Within PBE+D3(BJ), CdI2-type SnSe2 (+2.25% shear deformation between [11-20] and [1-100]) is found to have a strain energy of 1.514 meV atom⁻¹ and a shear stress component of 0.850 GPa.

Ni2Cu5 in C2/m (+3.6% biaxial strain parallel to (001)) was studied in CHGNet 0.3.0 (machine-learned potential), where its strain energy equals 10.14 meV atom⁻¹ and its average in-plane stress (σ_xx + σ_yy)/2 (tensile > 0) equals 3.638 GPa.